When ordered Rb₀.₅Cs₀.₅ScTe₂ (P6̄m2) is calculated with PBEsol+SOC, the mean electron mass is 0.61 m_e.

When MgScInSi (Pmmm) is calculated with hybrid DFT (HSE06), the theoretical band gap is 0.00 eV.

When ZrSe₂ (Cmc2₁) is calculated with HSE06+D3(BJ), the volume is 24.1 Å³/atom.

We ran PET-OMat-S (machine-learned potential) on IrAlCu₂ (P4mm) and found that its energy of formation is -0.32 eV/atom.